When the (010) surface of YGaAl2N4 in C2/m (6.1 Å film) is calculated with HSE06 (remark: doubtful: the cells may differ in a second way, such as a distortion that only some of them made, so their differences needn't come from the stated change), the VBM depth below vacuum is 4.40 eV.
We ran PBEsol+D3(BJ) on a (11-20)-oriented trigonal Zn2SeTe surface in P3m1 (thickness t = 6.3 Å) (remark: doubtful: it includes the strain energy of another functional's geometry) and found that its specific surface energy is 0.55 J m-2.
We ran r2SCAN on tetragonal Li2ClF in P4/mmm and found that its ΔE_f is -2.43 eV per atom.
We ran PBEsol on a (010)-oriented orthorhombic MgCd3O4 surface in Amm2 (thickness t = 4.3 Å) and found that its mean nearest-neighbour distance is 2.052 angstrom, its z_max − z_min of the slab's atomic positions is 3.156 angstrom and its shortest interatomic distance is 1.931 angstrom.
Measurements on TiRh3 (Pm-3m) find a band gap of 0 eV (a metal, no gap). When cubic TiRh3 in Pm-3m is calculated with PBE, the theoretical VBM–CBM gap is 0.00 eV.
We ran PBE on the (001) surface of Ta2TiC3 in Immm (4.7 Å film) and found that its specific surface energy is 3.85 J m-2.
When manganese replacing lithium in tetragonal LiH in I4/mmm (-1% biaxial strain in the (001) plane, 1/27 doping) is calculated with MS2, the theoretical maximum bandgap in the neighbourhood of the Fermi energy is 2.114 eV and the theoretical HOMO-LUMO gap is 1.213 eV.
We ran PBE on the (010) surface of Li3Ga2AlO6 in C2/m (13.0 Å film) and found that its VBM depth below vacuum is 5.70 eV.